First-principles data

An In atom (with a share of the trapped electrons; neighbours O at 2.07, 2.24, 2.24 and 2.61 Å; nearest metal Zn at 2.80 Å; 2.66 Å from the defect) at interstitial H (charge -1; as a hydroxyl; nearest metals Zn at 2.5 Å, In at 2.7 Å, Zn at 2.7 Å, Zn at 2.8 Å and In at 3.1 Å) in amorphous 2:1:3 indium-gallium-zinc oxide was studied in LAK ΔSCF on r²SCAN geometries (remark: not checked against measurements; a learned potential made the glass; metals trap two of the electrons, and in HSE06 such forms are almost never as stable as charge +1; includes a lasting rearrangement of the glass; without the cell's charged background, about 0.2 eV higher per unit of positive charge), where its core-level In 3d binding-energy shift (relative to its element's mean in the defect-free film) equals -0.04 eV.
Within LAK ΔSCF on r²SCAN geometries, an In atom (neighbours O at 2.11, 2.12, 2.14, 2.18 and 2.24 Å; nearest metal Zn at 3.13 Å; 2.67 Å from the defect) at interstitial H (charge +1; as a hydroxyl; nearest metals Zn at 2.4 Å, Zn at 2.4 Å, Zn at 2.4 Å, Zn at 2.6 Å and In at 2.7 Å) in amorphous 1:1:4 indium-gallium-zinc oxide (remark: not checked against measurements; a learned potential made the glass; includes a lasting rearrangement of the glass; without the cell's charged background, about 0.2 eV higher per unit of positive charge) is found to have a core-level In 3d binding-energy shift (relative to its element's mean in the defect-free film) of 0.28 eV.
Within HSE06 ΔSCF on r²SCAN geometries, an In atom (neighbours O at 2.08, 2.09, 2.10, 2.17, 2.38 and 2.39 Å; nearest metal Zn at 2.94 Å; 2.59 Å from the defect) at interstitial H (charge +1; as a hydroxyl; nearest metals Zn at 2.3 Å, In at 2.6 Å, Ga at 2.8 Å, Zn at 2.9 Å and Ga at 2.9 Å) in amorphous 1:3:2 indium-gallium-zinc oxide (remark: not checked against measurements; a learned potential made the glass; includes a lasting rearrangement of the glass; without the cell's charged background, about 0.2 eV higher per unit of positive charge) is found to have a core-level In 3d binding-energy shift (relative to its element's mean in the defect-free film) of -0.10 eV.